{"compound": "aqueous conversion of [Cu(C2H6O2)(H2O)2]⁺ (distorted T-shaped, singlet, ligand bound by 1 alcohol OH, protonated at alcohol O and coordinated alcohol O) to [Cu(C2H6O2)(H2O)]⁺ (T-shaped, singlet, ligand bound by 2 alcohol OH, protonated at coordinated alcohol O ×2)", "system": "balanced by liquid water; ligand, in any protonation state: ethylene glycol", "method": "PBE0-D3(BJ)/SMD//B3LYP-D4 with no outer waters", "remark": "not checked against measurements", "standard ΔG at 25 °C [kJ/mol]": -2.9}